First-principles data

According to DFT (PBEsol), Cd2ZnS2Se in Imm2 has a volume of 23.8 Å³/atom.

According to r2SCAN meta-GGA, hexagonal Ba₃SrGa₄Si₄ in P6̄m2, No. 187 (-1.5% strain applied along the [0001] axis) has a volume of 25.8 Å³/atom.

At the r2SCAN-L level, orthorhombic LaRu₂P₂ in Fmmm, No. 69 shows a volume of 17.9 Å³/atom.

At the SevenNet-0 (machine-learned potential) level, monoclinic ScInSe₂O₆F₂ in Pm, No. 6 shows a volume of 15.2 Å³/atom.

According to HSE06 hybrid DFT, tetragonal Ti₂NiSi₂ in P4/mbm, No. 127 has a volume of 13.6 Å³/atom.

At the MACE-MPA-0 (machine-learned potential) level, rhombohedral Al₂CO (aluminum monoxycarbide) in R3̄m, No. 166 shows a volume of 10.3 Å³/atom.

According to MACE-MPA-0+D3(BJ) (machine-learned potential), rhombohedral AgKH₂ in R3m, No. 160 has a volume of 14.2 Å³/atom.

At the r2SCAN meta-GGA level, orthorhombic ZrCoNiGa in Imm2, No. 44 (remark: doubtful) shows a volume of 14.1 Å³/atom.